Compound; System; Functional; Remark; Isotropic ¹⁷⁷Hf hyperfine coupling a [MHz]; Axial ¹⁷⁷Hf hyperfine coupling b (A∥ = a + 2b) [MHz]
m-HfO2; C_i center, charge +1, spin 1/2, about C1 symmetry, nucleus: Hf with 7 O at 2.04 to 2.32 Å, 3.35 Å from the atom with the most spin; PBEsol on HSE06 geometries; the isotropic part lacks core polarization; 17.7; 1.31